DFT results

Crystal & Method & Remark & Result \\
\hline
gas-phase reaction W2O2Cl8 → 2 WOCl4 & r²SCAN+rVV10//PBE0-D3(BJ) & not checked against measurements & ΔH$_{d}$ at 298 K (dissociation) 38.5 kJ mol⁻¹ \\
gas-phase reaction [LaBr3]2 → 2 LaBr3 & PBE0-D3(BJ) & not checked against measurements & enthalpy change of dissociation at 298 K 188.8 kJ mol⁻¹; reaction entropy at 298 K and 1 bar 176 J/(mol K) \\
the gas-phase reaction [Al(vinyl)3]2 → 2 Al(vinyl)3 & r²SCAN-D4//PBE0-D3(BJ) & not checked against measurements & enthalpy change of dissociation at 298 K 113.1 kJ mol⁻¹ \\
gas-phase reaction [Hf(nPr)4]2 → 2 Hf(nPr)4 & PBE0-D3(BJ) & not checked against measurements & enthalpy change of dissociation at 298 K 51.9 kJ mol⁻¹; reaction entropy at 298 K and 1 bar 245 J/(mol K) \\